Calculated properties

With r²SCAN, we obtain for MnPt2Ga [P4/mmm] (remark: not the ground state) a crystallographic density Dx of 14.51 g cm⁻³, a ⟨dNN⟩ of 2.715 angstrom, a lattice constant a of 4.016 angstrom, a cell parameter along the c axis of 3.654 angstrom and an average distance from the Pt site to its 8 nearest neighbors of 2.715 angstrom.
With HSE06, we obtain for Be2Si2P3Sb [C2] an average distance from the Sb site to its 4 nearest neighbors of 2.448 angstrom.